Calculated properties

DFT-r2SCAN run on Al5ZrHfSi(0 0 1) in Imm2, orthorhombic finished: surface energy = 1.6 J/m²